Simulation summary

| compound | symmetry | theory | result |
|---|---|---|---|
| Fe3Ni13 | P-6m2 | r2SCAN meta-GGA | E(lowest collinear) − E(spin spiral) 0.0 meV per magnetic atom; portion of the energy cost of twisting the magnetic order offset by frustrated couplings 0.00 %; deviation from collinearity of the nearest mutually rotated spins in the spin spiral 0.00 deg; spin rotation per unit length along the spiral propagation direction 0 ° per nm |
| IrMn2 | Cmcm | r2SCAN meta-GGA | E(lowest collinear) − E(spin spiral) 13.4 meV per magnetic atom; spin rotation per unit length along the spiral propagation direction 147 ° per nm; pitch length of the magnetic spiral 25 Å; deviation from collinearity of the nearest mutually rotated spins in the spin spiral 42 deg |
| IrCa3O6 | R-3 | r2SCAN meta-GGA | E(lowest collinear) − E(spin spiral) 0.0 meV per magnetic atom; portion of the energy cost of twisting the magnetic order offset by frustrated couplings 65 %; deviation from collinearity of the nearest mutually rotated spins in the spin spiral 0.00 deg; spin rotation per unit length along the spiral propagation direction 0 ° per nm |
| W4HfO12 | I4/mmm | r2SCAN+U | E(lowest collinear) − E(spin spiral) 0.0 meV per magnetic atom; portion of the energy cost of twisting the magnetic order offset by frustrated couplings 20 %; deviation from collinearity of the nearest mutually rotated spins in the spin spiral 0.00 deg; spin rotation per unit length along the spiral propagation direction 0 ° per nm |
| LiCa2Mn2P3 | Cmcm | r2SCAN meta-GGA | E(lowest collinear) − E(spin spiral) 15.5 meV per magnetic atom; spin rotation per unit length along the spiral propagation direction 244 ° per nm; pitch length of the magnetic spiral 15 Å; deviation from collinearity of the nearest mutually rotated spins in the spin spiral 48 deg |
| Al4Co2FeMn | Imm2 | r2SCAN meta-GGA | E(lowest collinear) − E(spin spiral) 0.0 meV per magnetic atom; spin rotation per unit length along the spiral propagation direction 0 ° per nm; deviation from collinearity of the nearest mutually rotated spins in the spin spiral 0.00 deg; portion of the energy cost of twisting the magnetic order offset by frustrated couplings 5 % |
| FeVO4 (ferric vanadate) | Pc | r2SCAN+U | E(lowest collinear) − E(spin spiral) 0.0 meV per magnetic atom; spin rotation per unit length along the spiral propagation direction 0 ° per nm; deviation from collinearity of the nearest mutually rotated spins in the spin spiral 0.00 deg; portion of the energy cost of twisting the magnetic order offset by frustrated couplings 75 % |
| Sr4Ru2TeO12 | C2/m | r2SCAN meta-GGA | E(lowest collinear) − E(spin spiral) 0.4 meV per magnetic atom |
| WLaBa2O6 | P21/c | r2SCAN+U | E(lowest collinear) − E(spin spiral) 0.0 meV per magnetic atom; deviation from collinearity of the nearest mutually rotated spins in the spin spiral 0.00 deg; spin rotation per unit length along the spiral propagation direction 0 ° per nm |
| NiCo3 | P63/mmc | r2SCAN meta-GGA | E(lowest collinear) − E(spin spiral) 0.0 meV per magnetic atom; portion of the energy cost of twisting the magnetic order offset by frustrated couplings 5 %; deviation from collinearity of the nearest mutually rotated spins in the spin spiral 0.00 deg; spin rotation per unit length along the spiral propagation direction 0 ° per nm |
| Ir2CeBa4O12 | R-3m | r2SCAN meta-GGA | E(lowest collinear) − E(spin spiral) 0.3 meV per magnetic atom |
| MnO2 | P-31m | r2SCAN meta-GGA | E(lowest collinear) − E(spin spiral) 0.0 meV per magnetic atom; spin rotation per unit length along the spiral propagation direction 0 ° per nm; deviation from collinearity of the nearest mutually rotated spins in the spin spiral 0.00 deg; portion of the energy cost of twisting the magnetic order offset by frustrated couplings 0.00 % |
| AlFe6Si | P4/mmm | r2SCAN meta-GGA | E(lowest collinear) − E(spin spiral) 0.0 meV per magnetic atom; portion of the energy cost of twisting the magnetic order offset by frustrated couplings 35 %; deviation from collinearity of the nearest mutually rotated spins in the spin spiral 0.00 deg; spin rotation per unit length along the spiral propagation direction 0 ° per nm |
| Ba4HfIr2O12 | R-3m | r2SCAN meta-GGA | E(lowest collinear) − E(spin spiral) 1.7 meV per magnetic atom; spin rotation per unit length along the spiral propagation direction 230 ° per nm; pitch length of the magnetic spiral 16 Å; deviation from collinearity of the nearest mutually rotated spins in the spin spiral 66 deg |
| mullite-type Fe4Bi2O9 | - | r2SCAN+U | E(lowest collinear) − E(spin spiral) 0.0 meV per magnetic atom; spin rotation per unit length along the spiral propagation direction 0 ° per nm; deviation from collinearity of the nearest mutually rotated spins in the spin spiral 0.00 deg |
| CuMn2O3 | Cm | r2SCAN+U | E(lowest collinear) − E(spin spiral) 2.4 meV per magnetic atom; spin rotation per unit length along the spiral propagation direction 503 ° per nm; pitch length of the magnetic spiral 7 Å; deviation from collinearity of the nearest mutually rotated spins in the spin spiral 31 deg |
| VSiO3 | Cmcm | r2SCAN+U | E(lowest collinear) − E(spin spiral) 0.0 meV per magnetic atom; spin rotation per unit length along the spiral propagation direction 0 ° per nm; deviation from collinearity of the nearest mutually rotated spins in the spin spiral 0.00 deg; portion of the energy cost of twisting the magnetic order offset by frustrated couplings 75 % |
| Mn2Co3Al | P63/mmc | r2SCAN meta-GGA | E(lowest collinear) − E(spin spiral) 0.0 meV per magnetic atom; spin rotation per unit length along the spiral propagation direction 0 ° per nm; deviation from collinearity of the nearest mutually rotated spins in the spin spiral 0.00 deg; portion of the energy cost of twisting the magnetic order offset by frustrated couplings 5 % |
| Ni2GeO4 | Fd-3m | r2SCAN+U | E(lowest collinear) − E(spin spiral) 0.8 meV per magnetic atom; spin rotation per unit length along the spiral propagation direction 344 ° per nm; pitch length of the magnetic spiral 10 Å; deviation from collinearity of the nearest mutually rotated spins in the spin spiral 71 deg |
| W3NbO8 | Fmmm | r2SCAN+U | E(lowest collinear) − E(spin spiral) 3.7 meV per magnetic atom; spin rotation per unit length along the spiral propagation direction 185 ° per nm; pitch length of the magnetic spiral 19 Å |
| BiRu2O6 | P-31m | r2SCAN meta-GGA | E(lowest collinear) − E(spin spiral) 0.0 meV per magnetic atom; portion of the energy cost of twisting the magnetic order offset by frustrated couplings 0.00 %; deviation from collinearity of the nearest mutually rotated spins in the spin spiral 0.00 deg; spin rotation per unit length along the spiral propagation direction 0 ° per nm |
| Li12MnO7 | R-3m | r2SCAN+U | E(lowest collinear) − E(spin spiral) 0.7 meV per magnetic atom; pitch length of the magnetic spiral 10 Å; deviation from collinearity of the nearest mutually rotated spins in the spin spiral 60 deg; spin rotation per unit length along the spiral propagation direction 373 ° per nm |
| CuGa2O4 (copper(II) gallate) | Pmma | r2SCAN+U | E(lowest collinear) − E(spin spiral) 0.2 meV per magnetic atom |
| TcReHf4Ba6O18 | P2/m | r2SCAN meta-GGA | E(lowest collinear) − E(spin spiral) 5.6 meV per magnetic atom; spin rotation per unit length along the spiral propagation direction 197 ° per nm; pitch length of the magnetic spiral 18 Å; deviation from collinearity of the nearest mutually rotated spins in the spin spiral 65 deg |